Y4PoTe3 (Pm-3m) by HSE (remark: doubtful: the cell and its end members may not have kept one structure) => energy of mixing ΔE_mix (reference states: YPo and YTe, both in space group Fm-3m) 7.915 meV/atom